| crystal | symmetry | case | theory | workfunction [eV] |
|---|---|---|---|---|
| Dy1 N6 Sc2 Ta3 | No. 193 | (0001) slab | r2SCAN | 3.29 |
| Cu5 Li2 S5 | No. 5 | (10-2) slab | PBEsol | 5.14 |
| Au6 Br1 Cs2 | No. 147 | (2-1-17) slab | r2SCAN+rVV10 | 3.68 |
| TiNbRu2 | P4/mmm | (111) surface | PBEsol | 3.82 |
| Pd3Si2 | P21/m | (11-1) surface | r2SCAN | 4.77 |
| Co1 Fe2 Rh1 | No. 51 | (001) slab | r2SCAN | 4.90 |
| Co3 Ge2 Mn2 Si1 V1 | No. 38 | (010) slab | r2SCAN | 4.30 |
| Nb3 W1 | No. 123 | (103) slab | r2SCAN | 3.99 |
| Hf2N | R-3m | (10-17) surface | r2SCAN+rVV10 | 3.58 |
| B4 Sc1 Ta1 | No. 71 | (102) slab | r2SCAN | 4.14 |
| La3Al2O7 | I4/mmm | (102) surface | r2SCAN+rVV10 | 2.60 |
| Er1 S2 Sr1 | No. 166 | (0001) slab | r2SCAN | 3.04 |
| Nb6IrSi | Pmna | (113) surface | r2SCAN | 3.89 |
| Mo1 Nb2 Se1 | No. 129 | (001) slab | PBEsol | 3.96 |
| Zr5Mo | C2/m | (30-1) surface | r2SCAN | 3.34 |
| tricopper silicide | No. 59 | (010) slab | r2SCAN | 4.93 |
| MgIn4N5 | I-4 | (210) surface | r2SCAN+rVV10 | 5.23 |
| TiCoB | P-62m | (20-21) surface, no spin | r2SCAN | 4.24 |
| La1 Li1 Mg2 | No. 225 | (110) slab | r2SCAN | 2.91 |
| Cu5 Pd1 Zn6 | No. 164 | (10-10) slab | r2SCAN | 4.48 |
| Ba1 Pd5 | No. 191 | (21-30) slab | r2SCAN | 3.60 |
| Os1 Re1 Ru1 | No. 11 | (012) slab | r2SCAN | 5.02 |
| Cs2Ag | P21/m | (001) surface | r2SCAN | 2.13 |
| N4 Sc3 Zr2 | No. 166 | (0001) slab | r2SCAN | 4.44 |